Calculated properties

[HSE06+D3] Ca1 Ge2 O3 [No. 62]: net magnetic moment μ = 0.0 μ_B/atom
[Boltzmann equation in r2SCAN+U] MnAl2O4 spinel [No. 227] (remark: without scattering by spins): κ_lat anisotropy ratio (max/min) at 300 K from BTE calculations using r2SCAN with a Hubbard U correction = 1.00, smallest principal value of the lattice thermal conductivity tensor at 300 K from the Boltzmann transport equation with r²SCAN+U = 18.74 W/m-K, average lattice thermal conductivity at 300 K from the Boltzmann transport equation with r2SCAN+U = 18.74 W/m-K